Calculated properties

clean (110) surface of molybdenum, band of the rock of CH3 bonded to N (mixed with the wag of CH2 bonded to two Mo and N; 2 modes per cell) at the reacting site after the step NMe2* → MeN=CH2* + H* (earlier: NMe2 is adsorbed alone), in-plane cell area of 1.1 nm²
functional: rev-vdW-DF2
remark: not checked against measurements; the product may have lower forms
IIR per cell (E ⊥ surface): 0.7 km/mol

otherwise H-saturated Si(110) surface, band of the twist of SiH2 bonded to C and Si (mixed with the rock of CH3 bonded to Si; bend of SiH bonded to three Si; one mode per cell) at the reacting site after the step SiH3CH3(g) → SiH2CH3* + H* (at two bonded surface atoms (bare Si and bare Si)), in-plane cell area of 1.3 nm²
functional: rev-vdW-DF2
remark: not checked against measurements; the product may have lower forms
IIR per cell (E ⊥ surface): 1.4 km/mol

amorphous InGaZnO₄ surface carrying 6.9 × 10¹⁴ OH/cm², band of the O-H stretch of weakly hydrogen-bonded OH bonded to Ga and In (one mode per cell) at the reacting site before the step O-H* + O-Si(SiCl3)Cl2* → (O)2Si(SiCl3)Cl* + HCl (earlier: Si2Cl6 binds at O-H and loses Cl as HCl; SiCl3 = trichlorosilyl), in-plane cell area of 1.2 nm²
functional: rev-vdW-DF2
remark: not checked against measurements; one small patch, and a learned potential made the glass
IIR per cell (E ⊥ surface): 47 km/mol

α-cristobalite SiO2(101) with 4.9 single silanols per nm², band of the bend of SiH bonded to two N and O (the higher in wavenumber of 2 such; one mode per cell) at the reacting site after the step Hf-O-H* + SiH(NMe2)3 → Hf-O-SiH(NMe2)2* + HNMe2 (earlier: HfCl4 binds at O-H and loses Cl as HCl, then H2O replaces the grafted group's Cl with OH, releasing HCl (three times)), 1.6 nm² cell
functional: DFT-PBEsol
remark: not checked against measurements; the product may have lower forms; rough, from few k-points
IR intensity per cell summed over both in-plane directions: 44 km/mol

clean (0001) surface of ruthenium, band of the symmetric C-H stretch of CH3 bonded to Si (one mode per cell) at the reacting site after the step SiHMe3 → SiMe3* + H*, in-plane cell area of 1.0 nm²
functional: rev-vdW-DF2
remark: not checked against measurements; the product may have lower forms
IIR per cell (E ⊥ surface): 8.6 km/mol

dimerized 2×1 (100) surface of Si₀.₅Ge₀.₅ with one hydrogen atom chemisorbed on each dimer atom, band of the symmetric C-H stretch of CH3 bonded to C (3 modes per cell) at the reacting site after the step Si-H* + Hf(NEtMe)4 → Si-Hf(NEtMe)3* + HNEtMe, in-plane cell area of 1.2 nm²
functional: r2SCAN+rVV10
remark: not checked against measurements; one random arrangement of the alloy; the product may have lower forms
IIR per cell (E ⊥ surface): 16 km/mol

clean (111) surface of rhodium, band of the bend of CH bonded to two C and Co (the 2nd highest in wavenumber of 6 such; one mode per cell) at the reacting site after the step CoCp(CO)2 → Co(C5H5)(CO)* + CO*, in-plane cell area of 1.0 nm²
functional: DFT-PBEsol
remark: not checked against measurements; the product may have lower forms
IIR per cell (E ⊥ surface): 0.0 km/mol

β-Si3N4(0001) with 6.0 NH2 and 6.0 NH per nm², band of the C-C stretch of CH bonded to two C and Hf (mixed with the bend of CH bonded to two C and Hf; the 2nd highest in wavenumber of 3 such; 6 modes per cell) at the reacting site after the step N-H* + Hf(MeCp)2Me(OMe) → N-Hf(MeCp)2(OMe)* + CH4, 1.5 nm² cell
functional: DFT-PBEsol
remark: not checked against measurements; the product may have lower forms; rough, from few k-points
IR intensity per cell summed over both in-plane directions: 25 km/mol